First-principles data

| Crystal | Space group | Case | Method | Result |
|---|---|---|---|---|
| CeTeCl | - | (001)-oriented film, about 8 Å thick | LDA (VWN) | density of states within about 0.2 eV of the Fermi level 3.927 states/eV per atom; spin polarisation near the Fermi level 99.70 %; largest spin moment on one atom 1.002 μB |
| cobalt monogermanide (0 0 1) surface | Pnma | 12.1 Å film | HSE06 | density of states within about 0.2 eV of the Fermi level 0.361 states/eV per atom |
| Hf3Mn2Ag | P4/mmm | (110) surface, 4.4 Å film | WC | density of states within about 0.2 eV of the Fermi level 1.101 states/eV per atom; spin polarisation near the Fermi level -31.86 %; largest spin moment on one atom 1.758 μB |
| MgRh3In2 (11-20) surface | P-3m1 | 8.9 Å film | r2SCAN+SOC | density of states within about 0.2 eV of the Fermi level 0.494 states/eV per atom |